Simulation summary

With HSE06, we obtain for TlPb5Sn2S4Se4 in P1 (middle pair) (remark: doubtful: it includes the strain energy of another functional's geometry) an interaction energy of the pair (negative for attraction) of -0.364 eV.
Calculations on a neutral Co vacancy (site 1 of 4) in orthorhombic Co4Ir2TaTi in #25 (32-atom cell, from the pure elements) with r2SCAN+rVV10 yield a formation energy of 2.4 eV.
Calculations on tetragonal Al2GeSe in #122 with SOGGA (remark: doubtful) yield a mean electronic relative permittivity of 11.15 and a long-wavelength refractive index (mean over directions) of 3.340.
With r2SCAN, we obtain for a neutral S-on-Se antisite (site 3 of 3) in trigonal MgS5Se3Zn7 in #156 (48-atom cell) a mean outward shift of the defect site's first shell of neighbours of -0.088 Å and a largest shift of a host atom of 0.092 Å.
With r2SCAN, we obtain for rhombohedral Co2Cu2Ni (10-11) in #166 (4.3 Å film) a density of states within about 0.2 eV of the Fermi level of 0.627 states/eV per atom, a spin polarisation near the Fermi level of -49.77 % and a largest spin moment on one atom of 2.045 μB.
Calculations on a N dopant on a S site (site 2 of 7) in monoclinic Hf2Nb2S7Te in #8 (1 in 14) with r2SCAN+D3(BJ)-ATM+SOC yield a density of states within about 0.4 eV of the Fermi level of 0.384 states/eV per atom.
With BLYP, we obtain for As substituting for S (site 2 of 6) in Mg3Cd4S6Se in Cm (1 in 12) a net spin moment of the cell of 1.003 μB and a largest spin moment on one atom of 0.308 μB.
With HSE06, we obtain for monoclinic MgPbSSe in #10 a formation energy of -1.0 eV per atom.
With r2SCAN, we obtain for the (100) surface of La2Rh2Pd in P4/mbm (11.0 Å film) a density of states within about 0.2 eV of the Fermi level of 0.375 states/eV per atom.
With WC, we obtain for L10 CoNi (110) (8.6 Å film) a net magnetic moment of 1.2 μB per atom.
With TM, we obtain for tetragonal HfPd2Ti3 (110) in #99 (8.8 Å film) a calculated band gap of 0.0 eV.
With HSE12s, we obtain for tetragonal As3Ca4La2O2 (101) in #139 (13.3 Å film) (remark: doubtful: it includes the strain energy of another functional's geometry) a surface energy of 0.8 J/m².
With MGGAC, we obtain for a Sn dopant on a Sb site (next to 4 Al) in rhombohedral Al3InP2Sb2 in #160 (1 in 8) (remark: doubtful: the moment doesn't fit the electron count, so bands are partly filled on this k-mesh) a net spin moment of the cell of 0.556 μB and a largest spin moment on one atom of 0.158 μB.
With LAK, we obtain for tetragonal OsTa3 in #123 a density of states within about 0.4 eV of the Fermi level of 0.406 states/eV per atom.
With MS1, we obtain for tetragonal HfNiTiZr in #139 a density of states within about 0.4 eV of the Fermi level of 1.058 states/eV per atom.
With HISS, we obtain for rhombohedral As3La8PS4 in #166 a density of states within about 0.4 eV of the Fermi level of 0.303 states/eV per atom.